| Compound | Case | Method | Remark | Result |
|---|---|---|---|---|
| hydrogen-occupied oxygen vacancy (one H) in a-In-W-Zn-O, metal atomic ratio In:W:Zn = 3:1:2 | mean across sites | HISS | a learned potential made the glass; not checked against measurements; leaves out levels buried in the valence band, so may be too shallow | filled Kohn-Sham defect level relative to the conduction band minimum (charge -1) -2.06 eV |
| interstitial H in amorphous In-Ga-Sn-Zn oxide (In:Ga:Sn:Zn = 2:1:1:2) | mean across sites | DD-PBE0 | a learned potential made the glass; not checked against measurements; leaves out levels buried in the valence band, so may be too shallow; some of its traps are shallow in r2SCAN, and may ionise in a larger cell | filled Kohn-Sham defect level relative to the conduction band minimum (charge -1, as a hydroxyl beside two trapped electrons) -1.42 eV |